Q: What does PBE+D4 give for In3GaAs4 [P3m1] (remark: doubtful: it includes the strain energy of another functional's geometry)?
A: The E_f is -0.17 eV/atom.

Q: What does PBE+D3(BJ) give for CdPtSb3 [I4mm]?
A: The E_f is 0.04 eV/atom.

Q: What does optB88-vdW give for AuNiSb2 [P-3m1] (remark: doubtful: it includes the strain energy of another functional's geometry)?
A: The E_f is 0.01 eV/atom.

Task: estimate the PBEsol result for an atomically thin sheet of 1T-platinum diselenide [P-3m1] (1-layer slab) (remark: doubtful: it includes the strain energy of another functional's geometry).
Answer: E_f -0.35 eV/atom

Q: What does r²SCAN give for Sn3Ag2CdSc3 [Amm2] (remark: doubtful: it includes the strain energy of another functional's geometry)?
A: The E_f is -0.45 eV/atom.

Q: What does r²SCAN give for GaY3O6 [R3] (remark: doubtful: it includes the strain energy of another functional's geometry)?
A: The E_f is -3.38 eV/atom.

Task: estimate the revTPSS result for ordered Mg0.75Cd0.25O [Pm-3m].
Answer: E_f -2.23 eV/atom

Q: What does PBEsol give for rock-salt ZrN [Fm-3m] (remark: doubtful: it includes the strain energy of another functional's geometry)?
A: The E_f is -1.96 eV/atom.
Experimentally, ZrN (Fm-3m) has a formation enthalpy of -87 kcal/mol (298 K).

Q: What does SevenNet-0+D3(BJ) (machine-learned potential) give for GaAl2N3 [Pm]?
A: The E_f is -1.23 eV/atom.

Q: What does PBE give for HfZrO4 [Pc]?
A: The E_f is -3.49 eV/atom.

Task: estimate the PBEsol result for In4SbAs3 [Cm] (remark: doubtful: it includes the strain energy of another functional's geometry).
Answer: E_f -0.16 eV/atom

Q: What does PBE give for an atomically thin sheet of GeSb2Se2Te2 [R3m] (1-layer slab) (remark: doubtful: it includes the strain energy of another functional's geometry)?
A: The E_f is -0.16 eV/atom.